DFT results

atomic N adsorbed on fluorinated bixbyite In2O3(111), with 10.1 F per nm², coverage 0.56 per nm²; r2SCAN+rVV10 (remark: the gap nearly closes, so it's sensitive to the cell and method; one of several forms of this termination; a bond of the surface opens); nonlocal dispersion contribution to the adsorption energy -0.12 eV; ΔZPVE upon adsorption 0.11 eV; harmonic wavenumber of the highest-frequency adsorbate mode 1488 cm-1